DFT results

Q: What does PBEsol give for IrPtCo6Si4 (space group Pm) (+1% biaxial strain in the (001) plane, other dimensions held)?
A: The average nearest-neighbor distance is 2.304 Å, the distance from iridium to the closest atom in its first coordination shell is 2.408 Å and the d_max from Ir to its first coordination shell is 2.732 Å.

Task: estimate the PET-MAD-S 1.6 (machine-learned potential) result for CdZrF6 (space group P-31c) (-0.5% biaxial strain in the (0001) plane).
Answer: total energy per atom referenced to zero strain 0.066 meV atom⁻¹ and mean in-plane normal stress in the tension-positive convention -0.136 GPa

Task: estimate the SCAN result for Ni₂In₃ (space group #164) (-2.4% uniaxial strain along [0001]).
Answer: DOS near EF (about ±0.2 eV) 0.320 states/eV per atom

Q: What does PBEsol give for Cd4S3Se (space group Pm) (+1.5% shear strain between [100] and [001])?
A: The electron effective mass m* is 0.10 m_0.

Q: What does HSE06 give for In3AlNSb3 (space group P3m1)?
A: The computed electronic band gap is 0.00 eV.

Q: What does PBEsol give for TaPd6Sb (space group P4/mmm)?
A: The V/N is 15.5 A^3/atom.

Task: estimate the PBEsol result for HfGe₂ (space group #63).
Answer: DOS near EF (about ±0.2 eV) 0.265 states/eV per atom

When unstrained Ni (fcc, Fm-3m) is measured, the saturation moment per atom is 0.604 μB (0 K).
Task: estimate the LDA (VWN) result for hcp Ni (space group #194) (-3% biaxial strain in the (10-10) plane, other dimensions held).
Answer: net spin moment 0.57 μB/atom

Q: What does PBEsol give for Pu₂O₂S (space group #164) (+1.6% uniaxial strain along [0001])?
A: The softest optical mode frequency at q = 0 (negative if unstable) is 78.95 1/cm.

Task: estimate the LAK result for ScHfN (space group #187) (at 2.5 GPa).
Answer: DOS near EF (about ±0.2 eV) 0.346 states/eV per atom

Task: estimate the r2SCAN result for Pt3Al (space group Pm-3m) (-0.8% biaxial strain in the (110) plane).
Answer: V/N 14.6 A^3/atom

Q: What does HSE06+D3 give for Sc₄Se₃Te₃ (space group #166) (+0.75% biaxial strain in the (0001) plane)?
A: The lattice parameter a is 4.014 Å, the c is 59.28 Å, the mass density is 4.815 g/cc, the average nearest-neighbor distance is 2.765 Å, the distance from scandium to the closest atom in its first coordination shell is 2.620 Å and the d_max from Sc to its first coordination shell is 2.878 Å.

Q: What does PBEsol+SOC give for CaCu₄SbAs (space group #65)?
A: The DOS near EF (about ±0.4 eV) is 0.256 states/eV per atom.

Task: estimate the BEEF-vdW result for Fe₆GaAl₅ (space group #65) (spins alternating (001) planes).
Answer: DOS near EF (about ±0.4 eV) 1.218 states/eV per atom, maximum site-projected spin moment 0.960 μ_B and ΔE relative to the FM-initialized calculation 22.55 meV per Fe atom

Task: estimate the PBEsol result for K₃MoSe₄ (space group #217).
Answer: DOS near EF (about ±0.2 eV) 0.535 states/eV per atom, spin polarization ratio near the Fermi energy 59.45 % and maximum site-projected spin moment 0.597 μ_B

Q: What does PET-OMat-S (machine-learned potential) give for Ni₂RhAl₄ (space group #166)?
A: The GH is 86.01 GPa, the Young's modulus (Voigt–Reuss–Hill average) is 213.7 GPa, the elastic modulus C11 is 257.1 GPa, the elastic modulus C12 is 90.87 GPa, the elastic modulus C13 is 72.65 GPa and the elastic modulus C33 is 257.3 GPa.